{"formula": "monoclinic S7 Se3 W5", "sg": "Cm", "case": "ultrathin sheet, layer count 2", "xc": "r²SCAN+D3(BJ)", "directional harmonic mean hole mass ⟨1/m_h*⟩⁻¹ [mₑ]": 1.024}
{"formula": "Sc2S3", "sg": "P-3m1", "case": "sheet, 1 layer", "xc": "LDA", "directional harmonic mean hole mass ⟨1/m_h*⟩⁻¹ [mₑ]": 0.330}
{"formula": "monoclinic Cd1 Hg2 Se3 Te1 Zn1", "sg": "Cm", "xc": "TASK", "directional harmonic mean hole mass ⟨1/m_h*⟩⁻¹ [mₑ]": 0.201}
{"formula": "hexagonal As1 Cs1 Zn1", "sg": "P6̄m2", "xc": "r2SCAN", "remark": "doubtful", "directional harmonic mean hole mass ⟨1/m_h*⟩⁻¹ [mₑ]": 0.183}
{"formula": "rhombohedral Ca2 O6 Pb1 Zr1", "sg": "R3", "xc": "PBEsol", "remark": "doubtful", "directional harmonic mean hole mass ⟨1/m_h*⟩⁻¹ [mₑ]": 2.314}
{"formula": "monoclinic Al3 As3 Ga3 P2 Sb1", "sg": "Cm", "xc": "vdW-DF2", "directional harmonic mean hole mass ⟨1/m_h*⟩⁻¹ [mₑ]": 0.117, "alloy formation enthalpy from the R3m parent compounds GaAlPAs and GaAlSbAs [meV/atom]": 4.824}
{"formula": "Mg2Zn2Sn3HgTe8", "sg": "C2", "xc": "PBEsol", "directional harmonic mean hole mass ⟨1/m_h*⟩⁻¹ [mₑ]": 0.407}
{"formula": "BiNbO4", "sg": "I41/a", "xc": "r²SCAN+rVV10", "directional harmonic mean hole mass ⟨1/m_h*⟩⁻¹ [mₑ]": 1.234}